Task: estimate the DFT-PBEsol result for the (110) Zr5Fe4Co surface (P4/mmm) (4.4 Å thick film).
Answer: surface energy 1.89 J/m2

Task: estimate the DFT (r2SCAN) result for the (100) Ti4TaN4 surface (I4/m) (10.0 Å thick film).
Answer: surface energy 2.46 J/m2